First-principles data

crystal; symmetry; theory; remark; result
tetragonal CdSnP2(110)/trigonal SiO2(01-11) stack; -; r2SCAN+rVV10 with HSE06 band edges; -; "valence offset (film less substrate) 3.61 eV; conduction offset (film less substrate) -3.06 eV"
orthorhombic Sb2Se3(100) with a cubic ScSe(100) overlayer; -; r2SCAN+rVV10 with HSE06 band edges; this method failed a lab check: a barrier's change between two metals on one substrate; "electron barrier 0.0156 eV; hole barrier 1.33 eV"
Fm-3m Ar(111) on R-3m GeSb2Te4(0001); -; r2SCAN+rVV10 with HSE06 band edges; -; "valence offset (film less substrate) -6.37 eV; conduction offset (film less substrate) 3.81 eV"
tetragonal CdZnTe2(112) [zincblende (110)]/tetragonal CuInSe2(101), fit 2; -; r2SCAN+rVV10; -; "work of separation 0.530 J/m²; shortest distance across 2.50 Å; interface dipole -0.208 eV"
P63/mmc Zn(0001) on Fm-3m Li2Te(111); -; r2SCAN+rVV10 with HSE06 band edges; this method failed a lab check: a barrier's change between two metals on one substrate; "electron barrier 1.44 eV; hole barrier 1.48 eV"
stannite Cu2CdSnTe4(101)/tetragonal NbO2(100) stack; -; r2SCAN+rVV10 with HSE06 band edges; -; "valence offset (film less substrate) 0.622 eV; conduction offset (film less substrate) -0.383 eV"
bcc Na(110)/tetragonal Co2B(101); -; r2SCAN+rVV10; -; "work of separation 1.55 J/m²; shortest distance across 2.59 Å; contact potential -1.53 eV"
CsCl-type TlCl(110)/hexagonal MoTe2(0001); -; r2SCAN+rVV10; -; "work of separation 0.325 J/m²; shortest distance across 3.59 Å; interface dipole 0.141 eV"
rock-salt InTe(100)/Mn5Si3-type Y5Si3(10-10), fit 2; -; r2SCAN+rVV10; -; "work of separation 1.73 J/m²; shortest distance across 2.89 Å; contact potential 1.24 eV"
Au(001) on YF3(001); -; r2SCAN+rVV10 with HSE06 band edges; -; electron barrier 5.22 eV
Fm-3m Au(100) on Fd-3m ZnGa2O4(110), fit 4; -; r2SCAN+rVV10 with HSE06 band edges; this method failed a lab check: a barrier's change between two metals on one substrate; "electron barrier 1.03 eV; hole barrier 3.39 eV"
Pbam PbZrO3(001) on Fd-3m MgAl2O4(100); -; r2SCAN+rVV10; -; shortest distance across 1.89 Å
BaCdO2; P3121; DFT (r2SCAN); -; "density 5.97 g/cm³; energy above competing phases 65 meV/atom; cohesive energy 4.19 eV/atom"
vertical BN/BiTeCl heterostructure of monolayers; -; r2SCAN+rVV10; -; "binding energy 11.9 meV/Å²; spacing 3.34 Å; interface dipole -0.0338 eV"
CsCl-type HoHg(100)/monoclinic V2O5(001); -; r2SCAN+rVV10; this method failed a lab check: work of separation; work of separation 5.70 J/m²
I-42d ZnSnAs2(101) on P63/mmc WSe2(0001); -; r2SCAN+rVV10 with HSE06 band edges; -; "valence offset (film less substrate) 0.200 eV; conduction offset (film less substrate) -0.572 eV"
junction between Ge and Al0.75Ga0.25As0.375P0.5Sb0.125, strained to GaAs (110); -; HSE06 + SOC; -; "hole barrier from the first layer into the second 1.00 eV; theoretical first layer's gap 0.711 eV; theoretical second layer's gap 1.75 eV"
P63mc ZnO(0001)A on P63/mmc WSe2(0001); -; r2SCAN+rVV10 with HSE06 band edges; -; "valence offset (film less substrate) -0.591 eV; conduction offset (film less substrate) 0.515 eV"
Fm-3m SrF2(110) on I-42d AgInS2(110); -; r2SCAN+rVV10 with HSE06 band edges; -; "valence offset (film less substrate) -3.99 eV; conduction offset (film less substrate) 3.63 eV"
rhombohedral TlBiS2(0001)/α-BaCu2S2(101) stack; -; r2SCAN+rVV10 with HSE06 band edges; -; "valence offset (film less substrate) -0.419 eV; conduction offset (film less substrate) -2.05 eV"
alpha-yttrium sulfide fluoride; #129; r2SCAN+rVV10; -; magnetic moment 0.0 μB/atom
rhombohedral CdCN2(01-12)/monoclinic AlGa3N4(010) [wurtzite (11-20)] stack; -; r2SCAN+rVV10 with HSE06 band edges; -; "valence offset (film less substrate) -0.440 eV; conduction offset (film less substrate) -0.575 eV"
P63/mmc MoSe2(0001) on R-3m RbTmS2(10-14); -; r2SCAN+rVV10; -; "work of separation 0.331 J/m²; shortest distance across 3.51 Å; interface dipole 0.375 eV"
orthorhombic PtSi(011)/orthorhombic Ba2PdF6(111); -; r2SCAN+rVV10; -; "shortest distance across 1.64 Å; interface dipole 2.40 eV"